First-principles data

Task: estimate the DFT-PBEsol result for Ar on Al's site at the 1/2⟨110⟩ edge dislocation in Al [Fm-3m] (Burgers vector 1/2⟨110⟩, line along ⟨112⟩, glide plane (111), one defect per 9.8 Å of line).
Answer: Ar nearest-neighbour distance in bulk 2.96 Å and net charge on the argon atom from Löwdin population analysis, in the bulk 0.34 e